{"compound": "TlBa₁₆Cu₃₁O₃₂", "space_group": "C2/m", "method": "HSE06", "heat of formation [eV per atom]": -1.41}
{"compound": "LiCa₃RuO₆", "space_group": "R3̄c", "method": "r2SCAN", "modulus of rigidity (G) [GPa]": 64, "modulus of elasticity [GPa]": 161}
{"compound": "Hg₂Cd₃SeS₄", "space_group": "I4̄m2", "system": "Sb_S", "method": "the study of a defect (r2SCAN+rVV10, along one configuration coordinate)", "defect luminescence FWHM at 300 K [eV]": 0.23, "defect Huang-Rhys factor S": 9.9}
{"compound": "Fe₂Ga₃", "space_group": "P3̄m1", "system": "(011̄1) facet", "method": "r2SCAN", "workfunction [eV]": 4.55}
{"compound": "zinc silicate", "space_group": "Pbca", "system": "Al_Si", "method": "r2SCAN, against HSE06's band edges", "E_A − E_V [eV]": 1.72, "depth ΔE of the deepest defect level from the closer of E_c and E_v [eV]": 1.72}
{"compound": "lithium metaarsenate", "space_group": "C2/c", "method": "r2SCAN", "heat of formation [eV per atom]": -1.68}
{"compound": "Cs₄ZrTe₄", "space_group": "P1̄", "method": "HSE06", "calculated E_g [eV]": 2.91}
{"compound": "zinc diphosphide", "space_group": "C2/c", "method": "the study of doping limits (r2SCAN+rVV10, against HSE06's band edges)", "upper limit of the Fermi level under n-type doping, measured down from the CBM [eV]": -0.35, "p-type Fermi level limit above E_v [eV]": -1.10}